DFT results

## Ta₂W₃ (space group R-3m), neutral W vacancy (V_{W}) (next to 4 Ta and 4 W), Ta-rich environment, 35 atoms per supercell
PET-OMat-S (machine-learned potential) results
defect formation energy: 3.97 eV

## ordered Al₀.₅Ga₀.₅N (space group P3m1), Zn replacing Ga (Zn_{Ga}), 1-in-9 replacement
HSE06 results
calculated widest gap near the Fermi level: 3.590 eV
calculated gap between filled and empty levels: 0.000 eV
net spin moment of the cell: 0.996 μB
largest spin moment on one atom: 0.163 μB

## YSi2 (space group P6/mmm), Bi substituting for Si, 1 in 16
HSE06 results
remark: doubtful: it includes the strain energy of another functional's geometry
substitution energy: 1.98 eV

## Hg₄PoTe₃ (space group Pm-3m)
r²SCAN results
bulk modulus: 52 GPa

## AgBiF₄ (space group I4₁md)
LDA results
mean electron mass: 1.99 electron masses

## InGaNSb (space group Pmn2₁)
PBEsol results
volume: 20.9 Å³ per atom

## germanium disulphide (space group Fdd2), W replacing Ge (W_{Ge}) (site 2 of 2), 1-in-12 replacement
LDA results
remark: doubtful: it includes the strain energy of another functional's geometry
substitution energy: 0.54 eV

## MoCoGa (space group F-43m), (1 1 0) surface, film thickness 11.8 Å
r2SCAN+rVV10 results
work function: 4.56 eV

## Y₃Sc₂InN₆ (space group Cmmm), (0 1 0) surface, film thickness 14.2 Å
r2SCAN+D3(BJ)-ATM results
ionization potential: 3.46 eV

## La₃In₂ (space group Immm), (0 1 0) surface, film thickness 7.4 Å
r²SCAN results
calculated band gap: 0.00 eV

## half-Heusler NbCoGe
HSE06 results
calculated widest gap near the Fermi level: 1.648 eV
calculated gap between filled and empty levels: 1.648 eV

## CaIrSn (space group P4/nmm)
LDA results
remark: doubtful: it includes the strain energy of another functional's geometry
energy of formation: -0.57 eV per atom

## SbP (space group R3m), sheet, 2 layers
TASK results
remark: doubtful
electron affinity: 3.05 eV

## CrGa₂S₄ (space group P-3m1), freestanding sheet, number of layers: 1
r2SCAN+rVV10 results
density of states within about 0.2 eV of the Fermi level: 0.527 states/eV per atom
spin polarisation near the Fermi level: 78.55 %
largest spin moment on one atom: 3.504 μB

## Ag₂Al (space group Cm), neutral Ag vacancy (V_{Ag}) (site 3 of 4), 36-atom supercell
HISS results
density of states within about 0.4 eV of the Fermi level: 0.235 states/eV per atom

## ordered Mg₀.₂₅Cd₁.₇₅Si (space group P-43m)
SCAN results
remark: doubtful
refractive index at 589 nm: 4.125
extinction coefficient at 589 nm: 3.443
refractive index at 193 nm: 0.508